Computed values

Cd(NH$_{3}$)$_{2}$S (space group No. 15) was studied in r2SCAN+rVV10, where its average Cd Bader charge equals 1.03 e, its average N Bader charge equals -1.19 e, its average H Bader charge equals 0.41 e and its average S Bader charge equals -1.11 e.